Computed values

TASK run on Ga2TeSe [Pnma], 2D sheet, 2-layer-thick film finished: ionization energy = 5.37 eV